Relaxed structures from a DFT study of Sn on P's site in GaP (F-43m)

They can include metastable forms and reference structures, such as a clean host or a free molecule. Learned potentials proposed many of the starting structures, and made any amorphous part.

A periodic cell (Ga128P127Sn, charge +1), relaxed in r2SCAN:
256
Lattice="-10.9039 10.9039 10.9039 10.9039 -10.9039 10.9039 10.9039 10.9039 -10.9039" pbc="T T T"
Sn 12.318 9.484 -9.481
Ga 8.155 10.878 -8.154
Ga 10.73 8.093 -8.092
P 6.804 6.805 -6.805
P 12.247 6.796 -6.794
P 6.81 12.268 -6.81
P 9.478 9.531 -6.744
Ga 13.614 8.19 -5.46
Ga 10.89 5.432 -5.431
Ga 8.128 8.169 -5.401
Ga 5.446 10.9 -5.447
P 6.813 4.087 -4.087
P 12.268 4.078 -4.078
P 4.085 6.818 -4.087
P 9.532 6.809 -4.078
P 6.785 9.545 -4.058
Ga 5.455 2.726 -2.726
Ga 10.9 2.719 -2.719
Ga 16.351 2.73 -2.73
Ga 8.173 5.447 -2.717
Ga 2.727 5.461 -2.724
Ga 13.627 5.455 -2.729
Ga 5.433 8.178 -2.707
Ga 10.9 8.175 -2.724
Ga 8.175 10.904 -2.721
Ga 5.456 13.623 -2.731
P 1.408 1.385 -1.386
P 6.818 1.365 -1.365
P 12.267 1.359 -1.359
P 17.721 1.357 -1.357
P 4.095 4.099 -1.368
P 9.543 4.088 -1.361
P 14.993 4.089 -1.363
P 1.361 6.819 -1.363
P 6.813 6.819 -1.361
P 12.268 6.814 -1.363
P 4.078 9.545 -1.353
P 9.541 9.542 -1.363
P 1.363 12.267 -1.364
P 6.814 12.267 -1.36
P 4.091 14.985 -1.371
Ga 2.797 19.007 -0.197
Ga 5.459 0.002 -0.001
Ga 10.9 -0.002 0.002
Ga 16.346 -0.004 0.004
Ga 8.181 2.728 0.001
Ga 13.626 2.725 0
Ga 2.751 2.757 0.021
Ga 0.004 5.464 0.003
Ga 5.458 5.461 0.004
Ga 10.905 5.452 -0.001
Ga 2.722 8.181 0.006
Ga 8.178 8.181 0
Ga 0.001 10.907 0.001
Ga 5.45 10.905 0.001
Ga 2.727 13.628 -0.004
Ga -0.002 16.347 0.001
P 4.088 17.717 1.346
P 6.818 -1.36 1.36
P 12.264 -1.364 1.364
P 17.708 -1.369 1.368
P -1.365 1.368 1.404
P 4.156 1.429 1.369
P 9.54 1.362 1.363
P 14.99 1.362 1.362
P 1.368 4.102 1.368
P 6.844 4.119 1.359
P 12.266 4.088 1.361
P -1.362 6.819 1.361
P 4.09 6.819 1.364
P 9.551 6.825 1.359
P 1.364 9.544 1.364
P 6.815 9.543 1.362
P -1.363 12.267 1.362
P 4.088 12.268 1.364
P 1.36 14.988 1.361
Ga 5.439 -2.709 2.711
Ga 10.9 -2.726 2.726
Ga 16.347 -2.737 2.737
Ga 8.178 0.004 2.728
Ga 13.627 -0.006 2.722
Ga 10.903 2.724 2.723
Ga 16.351 2.72 2.726
Ga 0.024 2.754 2.75
Ga 5.5 2.778 2.735
Ga 13.63 5.448 2.722
Ga -2.721 5.459 2.726
Ga 2.736 5.463 2.737
Ga 8.196 5.47 2.726
Ga 0.006 8.181 2.723
Ga 5.454 8.182 2.725
Ga 10.91 8.181 2.722
Ga -2.725 10.904 2.723
Ga 2.726 10.908 2.727
Ga 8.177 10.905 2.721
Ga -0.004 13.628 2.729
Ga 5.446 13.635 2.723
Ga 2.708 16.365 2.714
Ga 2.8 0.189 2.806
P 6.803 -4.082 4.082
P 12.267 -4.087 4.087
P 9.539 -1.364 4.089
P 14.99 -1.364 4.09
P 4.094 -1.345 4.098
P 6.822 1.371 4.093
P 12.263 1.352 4.077
P -1.366 4.097 4.095
P 4.098 4.102 4.099
P 9.542 4.089 4.084
P 14.992 4.085 4.083
P -4.086 6.816 4.084
P 1.364 6.819 4.091
P 6.817 6.82 4.087
P 12.268 6.813 4.084
P -1.353 9.545 4.078
P 4.089 9.541 4.089
P 9.541 9.542 4.084
P 1.364 12.268 4.09
P 6.814 12.269 4.087
P -1.371 14.983 4.095
P 4.082 15.002 4.083
P 1.369 1.431 4.162
Ga 5.444 -5.445 5.445
Ga 10.897 -5.444 5.444
Ga 8.172 -2.723 5.447
Ga 13.63 2.706 5.432
Ga 10.907 5.445 5.442
Ga -2.707 8.178 5.433
Ga 8.182 8.177 5.443
Ga 5.448 10.91 5.447
Ga 2.723 13.634 5.449
Ga 16.345 -5.458 5.458
Ga 13.627 -2.725 5.454
Ga -0.001 0 5.462
Ga 5.463 0.014 5.466
Ga 10.903 -0.002 5.45
Ga -2.724 2.725 5.455
Ga 8.184 2.73 5.456
Ga 2.735 2.779 5.504
Ga 0.004 5.46 5.458
Ga 5.458 5.464 5.459
Ga 2.726 8.182 5.455
Ga 0.001 10.905 5.452
Ga -2.731 13.622 5.457
P 6.813 -6.813 6.813
P 12.276 -6.805 6.804
P 4.083 -4.083 6.807
P 9.539 -4.087 6.813
P 1.36 -1.361 6.821
P 6.819 -1.364 6.821
P 12.265 -1.362 6.814
P -1.365 1.365 6.821
P 4.092 1.372 6.825
P 9.541 1.36 6.814
P 14.99 1.361 6.813
P -4.088 4.088 6.813
P 1.359 4.121 6.847
P 6.816 4.091 6.816
P 12.263 4.057 6.782
P -1.362 6.819 6.814
P 4.088 6.82 6.819
P 9.537 6.808 6.804
P -4.06 9.545 6.784
P 1.362 9.543 6.816
P 6.811 9.532 6.809
P -1.361 12.265 6.816
P 4.089 12.268 6.815
Ga 10.896 -8.149 8.148
Ga 13.638 5.401 8.124
Ga -5.404 8.17 8.125
Ga 10.925 8.154 8.147
Ga 8.173 -5.446 8.173
Ga 5.447 -2.724 8.174
Ga 10.902 -2.721 8.177
Ga 2.728 0.004 8.18
Ga 8.181 0.003 8.181
Ga 13.627 0 8.178
Ga 0 2.729 8.183
Ga 5.457 2.731 8.186
Ga 10.904 2.721 8.175
Ga -2.72 5.448 8.173
Ga 8.179 5.449 8.179
Ga 2.726 5.472 8.198
Ga -0.001 8.181 8.179
Ga 5.446 8.177 8.183
Ga -2.723 10.903 8.176
Ga 2.722 10.904 8.178
Ga 8.157 10.913 8.154
P 9.547 -6.814 9.545
P 6.815 -4.088 9.54
P 4.089 -1.364 9.54
P 9.542 -1.362 9.542
P 1.362 1.364 9.541
P 6.815 1.361 9.542
P -1.363 4.09 9.544
P 4.086 4.091 9.543
P 9.539 4.084 9.539
P 12.27 6.743 9.471
P -4.083 6.812 9.533
P 6.809 6.81 9.539
P -6.747 9.537 9.473
P -1.364 9.541 9.541
P 4.086 9.542 9.542
P 9.533 9.499 9.529
P 1.359 6.827 9.552
Ga 8.16 -8.158 10.894
Ga 5.449 -5.449 10.898
Ga 2.727 -2.727 10.9
Ga 8.178 -2.722 10.903
Ga 0.001 0 10.901
Ga 5.451 -0.001 10.903
Ga -2.725 2.725 10.901
Ga 2.724 2.726 10.904
Ga 8.176 2.722 10.904
Ga -5.444 5.442 10.889
Ga 5.446 5.447 10.908
Ga -0.001 5.454 10.906
Ga -2.726 8.176 10.9
Ga 2.723 8.182 10.91
Ga 8.154 8.154 10.929
P 6.813 -6.812 12.275
P 4.09 -4.091 12.267
P 1.364 -1.364 12.264
P 6.815 -1.362 12.265
P -1.363 1.363 12.266
P 4.078 1.353 12.263
P -4.087 4.086 12.268
P 1.361 4.09 12.266
P 6.785 4.059 12.263
P 9.478 6.746 12.277
P -1.365 6.816 12.268
P 4.086 6.814 12.267
Ga 5.455 -2.726 13.626
Ga 2.723 -0.005 13.626
Ga -0.002 2.728 13.625
Ga 5.434 2.707 13.629
Ga 8.128 5.402 13.639
Ga -2.733 5.458 13.626
Ga 2.723 5.451 13.628
P 4.09 -1.364 14.988
P 1.361 1.364 14.988
P 6.814 1.361 14.988
P -1.366 4.091 14.991
P 4.085 4.087 14.99
Ga 5.459 -5.459 16.343
Ga 2.736 -2.737 16.343
Ga 0.003 -0.003 16.343
Ga 5.458 -0.003 16.346
Ga -2.731 2.731 16.349
Ga 2.727 2.724 16.346
P 4.098 -4.099 17.705
P 1.368 -1.368 17.704
P -1.357 1.359 17.717
P 4.096 1.368 17.707
Ga 2.751 -0.019 19.049
Ga -0.176 0.193 21.606

A periodic cell (Ga128P127Sn, charge +1), relaxed in HSE06:
256
Lattice="-10.9302 10.9302 10.9302 10.9302 -10.9302 10.9302 10.9302 10.9302 -10.9302" pbc="T T T"
Sn 12.401 9.454 -9.452
Ga 10.727 8.103 -8.102
P 6.819 6.82 -6.82
P 12.277 6.819 -6.818
P 9.495 9.558 -6.756
P 6.824 12.299 -6.825
Ga 13.648 8.21 -5.47
Ga 5.457 10.926 -5.458
Ga 10.917 5.446 -5.445
Ga 8.145 8.185 -5.41
P 6.829 4.096 -4.096
P 12.298 4.09 -4.09
P 4.094 6.833 -4.095
P 9.556 6.825 -4.087
P 6.801 9.567 -4.067
Ga 5.469 2.731 -2.731
Ga 10.929 2.727 -2.727
Ga 16.392 2.736 -2.736
Ga 2.733 5.473 -2.728
Ga 8.193 5.459 -2.723
Ga 13.662 5.468 -2.736
Ga 5.446 8.197 -2.712
Ga 10.926 8.194 -2.728
Ga 2.73 10.93 -2.732
Ga 8.195 10.93 -2.726
Ga 5.47 13.655 -2.736
P 1.423 1.382 -1.382
P 6.837 1.368 -1.368
P 12.296 1.363 -1.363
P 17.763 1.36 -1.36
P 4.105 4.108 -1.37
P 9.567 4.097 -1.364
P 15.029 4.099 -1.367
P 1.364 6.836 -1.366
P 6.83 6.835 -1.364
P 12.298 6.83 -1.367
P 4.088 9.567 -1.355
P 9.564 9.564 -1.365
P 1.366 12.296 -1.366
P 6.831 12.295 -1.362
P 4.103 15.02 -1.373
Ga 5.478 0 0.001
Ga 10.928 -0.002 0.002
Ga 16.383 -0.003 0.003
Ga 8.203 2.734 0.001
Ga 13.659 2.733 -0.001
Ga 2.762 2.769 0.03
Ga 0.002 5.478 0.003
Ga 5.471 5.474 0.005
Ga 10.932 5.465 0
Ga 2.729 8.201 0.007
Ga 8.198 8.2 0.001
Ga 0.001 10.932 0.002
Ga 5.464 10.931 0.003
Ga 2.735 13.659 -0.003
Ga -0.001 16.381 0.001
P 6.836 -1.364 1.365
P 12.293 -1.368 1.368
P 17.744 -1.372 1.373
P -1.371 1.372 1.421
P 4.172 1.437 1.37
P 9.564 1.365 1.367
P 15.025 1.365 1.365
P 1.372 4.117 1.372
P 6.862 4.129 1.363
P 12.296 4.098 1.365
P -1.366 6.836 1.365
P 4.101 6.836 1.368
P 9.574 6.842 1.363
P 1.367 9.567 1.368
P 6.831 9.566 1.366
P -1.366 12.296 1.366
P 4.099 12.298 1.369
P 1.364 15.023 1.365
Ga 5.457 -2.718 2.719
Ga 10.927 -2.734 2.734
Ga 16.382 -2.746 2.746
Ga 8.2 0.003 2.736
Ga 13.659 -0.007 2.73
Ga 10.93 2.731 2.73
Ga 16.388 2.727 2.734
Ga 5.517 2.786 2.745
Ga -2.728 5.473 2.734
Ga 2.745 5.479 2.746
Ga 8.217 5.484 2.733
Ga 13.663 5.461 2.728
Ga 0.006 8.201 2.73
Ga 5.468 8.202 2.733
Ga 10.936 8.201 2.729
Ga -2.732 10.929 2.73
Ga 2.734 10.933 2.735
Ga 8.196 10.932 2.729
Ga -0.004 13.659 2.736
Ga 5.46 13.667 2.732
Ga 2.717 16.402 2.721
Ga 19.094 -0.033 2.762
Ga 2.821 0.21 2.823
Ga 0.031 2.768 2.762
P 6.819 -4.092 4.092
P 12.295 -4.099 4.1
P 9.562 -1.368 4.1
P 15.024 -1.368 4.102
P 4.103 -1.348 4.106
P 6.84 1.373 4.104
P 12.293 1.355 4.088
P -1.37 4.107 4.105
P 4.109 4.112 4.11
P 9.565 4.099 4.095
P 15.028 4.095 4.094
P -4.095 6.832 4.094
P 1.367 6.836 4.102
P 6.834 6.836 4.098
P 12.297 6.828 4.094
P -1.356 9.567 4.089
P 4.1 9.565 4.101
P 9.564 9.565 4.095
P 1.368 12.298 4.1
P 6.83 12.299 4.099
P -1.374 15.018 4.105
P 4.092 15.039 4.093
P 1.369 1.437 4.175
Ga 13.663 2.712 5.446
Ga -2.713 8.197 5.446
Ga 5.458 -5.459 5.46
Ga 10.923 -5.46 5.46
Ga 16.383 -5.473 5.473
Ga 8.192 -2.732 5.462
Ga 13.658 -2.733 5.468
Ga -0.001 -0.001 5.48
Ga 5.479 0.013 5.481
Ga 10.929 -0.003 5.464
Ga -2.731 2.73 5.47
Ga 8.205 2.736 5.471
Ga 2.744 2.786 5.52
Ga 0.004 5.473 5.472
Ga 5.472 5.477 5.473
Ga 10.934 5.458 5.456
Ga 2.733 8.202 5.469
Ga 8.202 8.197 5.457
Ga 0.002 10.931 5.465
Ga 5.461 10.936 5.462
Ga -2.737 13.654 5.471
Ga 2.731 13.667 5.462
P 6.829 -6.83 6.83
P 12.306 -6.824 6.824
P 4.092 -4.093 6.822
P 9.561 -4.099 6.831
P 1.364 -1.365 6.838
P 6.836 -1.368 6.838
P 12.294 -1.366 6.832
P -1.368 1.368 6.838
P 4.103 1.374 6.842
P 9.565 1.363 6.832
P 15.026 1.364 6.831
P -4.097 4.096 6.83
P 6.833 4.101 6.834
P 12.292 4.067 6.8
P -1.365 6.835 6.831
P 4.098 6.837 6.836
P 9.56 6.825 6.822
P -4.068 9.568 6.801
P 1.366 9.566 6.833
P 6.826 9.554 6.826
P -1.364 12.295 6.833
P 4.099 12.298 6.832
P 1.362 4.13 6.864
Ga 13.674 5.411 8.144
Ga -5.413 8.186 8.144
Ga 10.923 -8.171 8.17
Ga 8.193 -5.461 8.194
Ga 5.461 -2.732 8.194
Ga 10.928 -2.729 8.197
Ga 2.735 0.003 8.202
Ga 8.201 0.001 8.202
Ga 0 2.735 8.205
Ga 5.47 2.736 8.207
Ga 10.931 2.726 8.196
Ga -2.726 5.46 8.195
Ga 2.733 5.484 8.218
Ga 8.199 5.461 8.2
Ga 0 8.2 8.199
Ga 5.458 8.197 8.203
Ga 10.959 8.168 8.161
Ga -2.727 10.929 8.196
Ga 2.729 10.932 8.198
Ga 8.174 10.937 8.173
P 12.298 6.756 9.492
P -6.758 9.562 9.493
P 9.57 -6.832 9.569
P 6.831 -4.099 9.563
P 4.099 -1.368 9.563
P 9.565 -1.366 9.566
P 1.366 1.366 9.565
P 6.832 1.363 9.566
P -1.366 4.099 9.568
P 4.095 4.1 9.567
P 9.562 4.092 9.563
P -4.091 6.827 9.557
P 1.362 6.842 9.575
P 6.824 6.825 9.561
P 9.555 9.508 9.554
P -1.367 9.564 9.565
P 4.095 9.565 9.565
Ga -8.113 8.111 10.717
Ga 8.175 -8.175 10.923
Ga 5.462 -5.463 10.925
Ga 2.734 -2.734 10.928
Ga 8.197 -2.729 10.929
Ga 0.001 -0.001 10.929
Ga 5.464 -0.003 10.93
Ga -2.731 2.73 10.93
Ga 2.729 2.732 10.931
Ga 8.195 2.726 10.931
Ga -5.454 5.452 10.918
Ga -0.002 5.466 10.933
Ga 5.457 5.459 10.935
Ga -2.73 8.195 10.927
Ga 2.729 8.201 10.937
Ga 8.164 8.169 10.963
P 6.827 -6.828 12.306
P 4.1 -4.101 12.296
P 1.367 -1.368 12.294
P 6.832 -1.366 12.295
P -1.366 1.365 12.296
P 4.088 1.355 12.293
P -4.096 4.095 12.299
P 1.364 4.099 12.297
P 6.801 4.067 12.293
P -6.831 6.829 12.279
P -1.369 6.831 12.299
P 4.094 6.829 12.298
P 9.495 6.757 12.303
Ga 5.468 -2.733 13.658
Ga 2.729 -0.006 13.66
Ga -0.003 2.734 13.66
Ga 5.446 2.713 13.664
Ga 8.145 5.411 13.675
Ga -2.739 5.469 13.662
Ga 2.728 5.462 13.663
P 4.101 -1.368 15.024
P 1.364 1.366 15.025
P 6.831 1.364 15.025
P -1.369 4.1 15.029
P 4.094 4.096 15.028
Ga 5.472 -5.473 16.384
Ga 2.745 -2.746 16.381
Ga 0.002 -0.002 16.382
Ga 5.472 -0.005 16.386
Ga -2.738 2.737 16.391
Ga 2.733 2.729 16.387
P 4.109 -4.11 17.749
P 1.372 -1.372 17.743
P -1.361 1.361 17.762
P 4.105 1.371 17.751
Ga 2.762 -0.029 19.09
Ga -0.249 0.257 21.6

A periodic cell (Ga128P127Sn, charge +1, net moment 2 μB), relaxed in HSE06:
256
Lattice="-10.9302 10.9302 10.9302 10.9302 -10.9302 10.9302 10.9302 10.9302 -10.9302" pbc="T T T"
Sn 12.263 9.532 -9.532
Ga 8.187 10.909 -8.188
Ga 10.799 8.067 -8.067
P 12.277 6.773 -6.773
P 9.505 9.545 -6.773
P 6.831 12.295 -6.831
Ga 16.391 5.466 -5.466
Ga 13.641 8.188 -5.454
Ga 5.461 10.928 -5.462
Ga 10.92 10.909 -5.454
Ga 8.198 13.659 -5.466
Ga 10.916 5.419 -5.419
Ga 8.151 8.184 -5.419
P 6.829 4.097 -4.097
P 12.299 4.073 -4.072
P 4.095 6.835 -4.097
P 9.553 6.821 -4.085
P 15.027 6.831 -4.099
P 6.805 9.567 -4.072
P 12.293 9.561 -4.089
P 4.096 12.297 -4.098
P 9.563 12.295 -4.099
Ga 5.466 2.734 -2.734
Ga 10.93 2.716 -2.716
Ga 16.39 2.736 -2.736
Ga 8.191 5.459 -2.721
Ga 13.66 5.463 -2.729
Ga 5.448 8.198 -2.716
Ga 10.922 8.19 -2.726
Ga 2.73 10.93 -2.731
Ga 8.195 10.928 -2.729
Ga 5.468 13.658 -2.736
P 6.843 1.373 -1.373
P 12.299 1.357 -1.357
P 17.757 1.366 -1.366
P 4.105 4.112 -1.373
P 9.567 4.097 -1.363
P 15.029 4.099 -1.364
P 1.364 6.835 -1.366
P 6.829 6.835 -1.363
P 12.297 6.83 -1.365
P 4.089 9.567 -1.357
P 9.562 9.565 -1.365
P 1.365 12.296 -1.366
P 6.83 12.297 -1.364
P 4.098 15.025 -1.366
Ga 5.499 0.004 -0.004
Ga 10.932 -0.005 0.005
Ga 16.389 -0.001 0.001
Ga 8.207 2.735 0.002
Ga 13.662 2.732 0.002
Ga 2.736 2.767 -0.004
Ga 5.467 5.475 0.002
Ga 10.932 5.465 0.002
Ga 2.727 8.2 0.005
Ga 8.197 8.2 0.002
Ga -0.001 10.931 0.002
Ga 5.464 10.93 0.002
Ga 2.731 13.657 0.001
Ga -0.01 16.385 0.022
P 4.161 1.429 1.342
P 6.844 -1.365 1.365
P 12.298 -1.367 1.367
P 17.752 -1.37 1.37
P 9.567 1.366 1.368
P 15.028 1.366 1.367
P 20.472 1.385 1.379
P 1.367 4.112 1.365
P 6.856 4.124 1.36
P 12.297 4.098 1.367
P -1.368 6.834 1.366
P 4.098 6.835 1.368
P 9.571 6.839 1.364
P 1.365 9.566 1.367
P 6.83 9.565 1.367
P 12.295 9.563 1.365
P 4.098 12.296 1.367
P 1.362 15.02 1.37
P 4.117 17.74 1.379
Ga 5.484 -2.727 2.728
Ga 10.931 -2.73 2.73
Ga 16.388 -2.74 2.741
Ga 8.207 0.004 2.737
Ga 13.663 -0.001 2.733
Ga 10.933 2.734 2.733
Ga 16.393 2.729 2.733
Ga 0.005 2.752 2.728
Ga 5.512 2.78 2.742
Ga -2.732 5.468 2.731
Ga 2.736 5.475 2.737
Ga 8.213 5.481 2.736
Ga 13.663 5.464 2.731
Ga 0.002 8.199 2.73
Ga 5.466 8.201 2.733
Ga 10.933 8.201 2.732
Ga 2.73 10.931 2.733
Ga 8.196 10.931 2.731
Ga -0.008 13.656 2.741
Ga 5.461 13.661 2.733
Ga 2.71 16.385 2.742
Ga 2.913 0.181 2.847
P 6.832 -4.1 4.1
P 12.298 -4.091 4.091
P 17.747 -4.109 4.109
P 4.117 -1.379 4.12
P 9.566 -1.366 4.1
P 15.027 -1.365 4.1
P 1.353 1.385 4.12
P 6.837 1.37 4.101
P 12.295 1.364 4.097
P -1.368 4.1 4.1
P 4.102 4.105 4.101
P 9.566 4.101 4.099
P 15.028 4.097 4.097
P -4.098 6.832 4.097
P 1.366 6.834 4.1
P 6.833 6.834 4.099
P 12.296 6.83 4.097
P -1.359 9.566 4.091
P 4.096 9.563 4.097
P 9.562 9.564 4.097
P 1.366 12.295 4.1
P 6.829 12.296 4.097
P -1.377 15.015 4.109
P 4.096 15.029 4.099
Ga 10.927 -5.449 5.449
Ga -2.717 8.195 5.449
Ga 16.383 -5.471 5.472
Ga 8.2 -2.731 5.464
Ga 13.661 -2.73 5.466
Ga 5.488 0.01 5.489
Ga 10.932 0.001 5.467
Ga 8.204 2.737 5.471
Ga 13.665 2.726 5.46
Ga 2.742 2.756 5.489
Ga 0.001 5.468 5.464
Ga 5.469 5.472 5.471
Ga 10.931 5.466 5.462
Ga 2.732 8.2 5.467
Ga 8.198 8.199 5.462
Ga 0.002 10.929 5.466
Ga 5.458 10.933 5.46
Ga -2.739 13.651 5.472
Ga 2.73 13.66 5.468
P 6.829 -6.83 6.83
P 12.302 -6.806 6.806
P 9.564 -4.097 6.83
P 6.84 -1.371 6.841
P 12.296 -1.365 6.832
P 4.098 1.366 6.836
P 9.565 1.366 6.833
P -4.098 4.097 6.83
P 1.361 4.108 6.841
P 6.832 4.1 6.834
P 12.291 4.089 6.823
P -1.365 6.832 6.83
P 4.098 6.833 6.833
P 9.563 6.831 6.83
P -4.074 9.57 6.806
P 1.367 9.564 6.832
P 6.821 9.559 6.823
P -1.363 12.293 6.833
P 4.098 12.295 6.832
Ga 10.92 -8.15 8.15
Ga 8.191 -5.458 8.193
Ga 13.66 -5.455 8.195
Ga 5.461 -2.733 8.2
Ga 10.929 -2.729 8.197
Ga 2.731 -0.001 8.204
Ga 8.203 0.003 8.204
Ga -0.001 2.729 8.2
Ga 5.468 2.736 8.203
Ga 10.929 2.731 8.201
Ga 13.672 5.441 8.174
Ga -2.726 5.459 8.193
Ga 2.735 5.471 8.204
Ga 8.198 5.466 8.202
Ga -5.418 8.188 8.15
Ga 0.002 8.197 8.197
Ga 5.463 8.197 8.201
Ga 10.935 8.203 8.179
Ga -2.723 10.928 8.195
Ga 2.732 10.929 8.199
Ga 8.173 10.94 8.174
P 12.32 -9.501 9.501
P 12.283 6.81 9.546
P -6.769 9.588 9.501
P 9.542 9.551 9.546
P 9.561 -6.825 9.561
P 6.829 -4.097 9.564
P 4.098 -1.367 9.565
P 9.565 -1.367 9.566
P 1.365 1.366 9.565
P 6.83 1.364 9.564
P -1.365 4.097 9.564
P 4.096 4.099 9.564
P 9.563 4.099 9.566
P -4.093 6.829 9.561
P 1.365 6.833 9.566
P 6.831 6.831 9.566
P -1.363 9.562 9.564
P 4.098 9.563 9.565
Ga 10.815 -10.75 10.75
Ga -8.018 8.083 10.75
Ga 8.173 -8.174 10.92
Ga 5.458 -5.459 10.928
Ga 10.926 -5.455 10.926
Ga 2.73 -2.733 10.93
Ga 8.196 -2.73 10.93
Ga -0.001 -0.001 10.93
Ga 5.464 -0.002 10.931
Ga -2.727 2.726 10.928
Ga 2.73 2.732 10.931
Ga 8.195 2.729 10.932
Ga -5.442 5.441 10.92
Ga 0.001 5.464 10.93
Ga 5.461 5.463 10.932
Ga -2.723 8.194 10.926
Ga 2.733 8.198 10.932
Ga 8.187 8.188 10.952
P 6.821 -6.822 12.302
P 4.096 -4.097 12.297
P 6.83 -1.367 12.296
P -1.365 1.364 12.297
P 4.089 1.357 12.294
P 9.562 1.365 12.296
P -4.09 4.089 12.302
P 1.365 4.098 12.296
P 6.804 4.072 12.294
P -1.364 6.83 12.296
P 4.097 6.83 12.296
P 9.505 6.773 12.316
Ga 5.466 -2.733 13.66
Ga 2.727 -0.005 13.661
Ga 8.197 -0.001 13.661
Ga -0.001 2.734 13.66
Ga 5.448 2.716 13.663
Ga 8.151 5.419 13.677
Ga -2.73 5.466 13.662
Ga 2.73 5.465 13.661
P 4.098 -1.368 15.026
P 1.364 1.366 15.026
P 6.829 1.363 15.025
P -1.367 4.1 15.027
P 4.095 4.097 15.025
Ga 5.469 -5.471 16.388
Ga 2.736 -2.737 16.386
Ga -0.005 0.004 16.386
Ga 5.467 -0.002 16.386
Ga -2.739 2.737 16.388
Ga 2.73 2.735 16.386
P 1.367 -1.365 17.749
P 4.105 1.373 17.749
P 4.102 -4.101 17.756
P -1.369 1.37 17.756
Ga 2.736 0.004 19.094
